reaction MoH2Cp2* → MoHCp2* + H* on Mo/N-terminated β-Mo2N(001) by rev-vdW-DF2 (remark: it probably has a faster way to split) → transition-state Mo–H bond length for the bond being broken 3.07 Å, abs(ν_imag) at the TS, rigid slab 260 cm^-1, q_ads(TS), net Bader charge -1.31 e, change in forward activation energy on including zero-point energy -0.09 eV